{"formula": "m-Hf0.5Zr0.5O2 (100) slab in vacuum (P21/c, 6 cation layers)", "case": "2 H2O adsorbed on each side of the slab per 27 Å² cell, alternating Hf and Zr cation planes", "xc": "LDA on r2SCAN+rVV10 geometries", "remark": "not checked against measurements", "E − E_ref (ref.: bulk monoclinic P21/c with isolated H2O at 0 K) [meV per cation]": -158.8}
{"formula": "CO-covered Si-terminated TiSi(210) surface (cell axes b < c < a)", "case": "surface cell area 0.97 nm²", "xc": "optB88-vdW//rev-vdW-DF2", "remark": "not checked against measurements; a forced packing, past saturation", "mean adsorption energy per adsorbate at 14.4 per nm² (negative values mean binding) [eV]": -0.75}
{"formula": "amorphous In-Ga-O with In:Ga = 1:5", "case": "Ga atom (neighbours O at 1.85, 1.90, 1.91, 1.98 and 2.13 Å; nearest metal Ga at 2.91 Å; 5.05 Å from the defect) at an O vacancy holding one H (charge 0; as H on metal; the missing O was bonded to 1 In and 3 Ga; nearest metals Ga at 1.9 Å, Ga at 2.1 Å, In at 2.3 Å, Ga at 2.3 Å and In at 3.5 Å)", "xc": "DFT-r2SCAN", "remark": "not checked against measurements; a learned potential made the glass; it may ionize in a larger cell; this method's Ga and In couplings were 30 to 70% too small in two measured radicals; the isotropic part lacks core polarization; this form is never the stable one in HSE06", "Fermi contact term of the ⁶⁹Ga nucleus [MHz]": 142, "principal value of A(⁶⁹Ga) with the smallest magnitude [MHz]": 138, "⁶⁹Ga HFC tensor principal value of intermediate magnitude [MHz]": 138, "largest-magnitude ⁶⁹Ga A-tensor principal component [MHz]": 151}
{"formula": "(101)-oriented α-cristobalite SiO2 with a single-silanol surface concentration of 4.9 × 10¹⁴ cm⁻²", "case": "N atom (in a molecule with no bond to the surface; bonded to 2 C and Si; accepting an H bond from O) of intact adsorbed SiMe3(NEt2), surface coverage 0.61 nm⁻²", "xc": "r2SCAN ΔSCF on r2SCAN+rVV10 geometries", "remark": "its lab check passed, but had no case like this", "N 1s XPS binding energy referred to the vacuum level of the surface before adsorption and calibrated to a single measured peak [eV]": 403.97}
{"formula": "gas-phase dissociation CF3CF=CHF → CHF=CF + CF3", "case": "parent molecule: (Z)-1,2,3,3,3-pentafluoropropene", "xc": "CCSD(T)//ωB97X-D3(BJ)", "remark": "not checked against measurements", "ΔE_diss(0 K) [eV]": 4.72}
{"formula": "hybrid organosilica glass (SiCOH) with CH2 substituted for one in four bridging oxygens (simulation cell Si32C16O48H32)", "case": "one triplet O2 molecule, static, min.-energy site, 1 cell, d(center–nearest atom) = 2.62 Å in pristine glass, min. contact d(O···H) = 2.57 Å", "xc": "r2SCAN+rVV10", "remark": "the glass is a bond-switching model; the search can miss sites where the gas takes an electron or reacts", "largest harmonic wavenumber of the guest species with the host immobilized [cm-1]": 1630, "harmonic wavenumber ν̃ of the 2nd highest guest mode in a rigid glass matrix [cm-1]": 80, "ω_harm of the guest (3rd highest mode, fixed host) [cm-1]": 70, "4th highest guest harmonic frequency in the frozen-host approximation [cm-1]": 60, "5th highest guest harmonic frequency in the frozen-host approximation [cm-1]": 50, "6th highest guest harmonic frequency in the frozen-host approximation [cm-1]": 40}
{"formula": "pair of neutral N and Na atoms in vacuum", "case": "lowest state found, classical two-body scattering using the repulsive portion of V(R), COM collision energy", "xc": "scalar-relativistic LDA", "remark": "not checked against measurements", "transport cross section at 100 eV [Å²]": 1.57, "transport cross section at 300 eV [Å²]": 0.820, "transport cross section at 1000 eV [Å²]": 0.347, "transport cross section at 3000 eV [Å²]": 0.123}
{"formula": "clean CoSi2(111) whose top three atomic planes are Si, Co and Si, in that order", "case": "HfCl4 adsorbed, 1.10 nm² supercell", "xc": "rev-vdW-DF2//r2SCAN+rVV10", "remark": "not checked against measurements", "adsorption energy for molecular (undissociated) adsorption, negative if favorable [eV]": -0.79}